[r2SCAN+rVV10] Pr9Sb5O5 in P4/n: formation energy from the elements = -2.38 eV/atom
[r2SCAN+rVV10] Bi12Ir4Sr in Im-3, No. 204: atomic volume = 27.4 Å3/atom
[DFT-r2SCAN] SrNiGeN in P4/nmm: G-modulus = 48.3 GPa, Young modulus = 126 GPa, lateral contraction ratio ν = 0.30, density = 5.94 g/cm3, modulus of hydrostatic compression = 103 GPa, universal anisotropy index A^U = 0.25
[r2SCAN+rVV10] PrSmNBr3 in C2/m: shortest Sm–N distance = 2.29 angstrom, shortest Pr–N distance = 2.44 angstrom, shortest Sm–Br distance = 2.95 angstrom, shortest Pr–Br distance = 3.02 angstrom